First-principles data

Formula & Case & Method & Mean bond length d_O–Ga from the defect O to its 3 nearest Ga atoms (64-atom host supercell, 1×1×1 k-mesh) [angstrom] & Total spin moment m$_{spin}$ [Bohr magnetons] \\
\hline
cubic gallium phosphide & O dopant on a P site (O$_{\mathrm{P}}$), q = +1, C3v & r2SCAN & 2.028 & 0 \\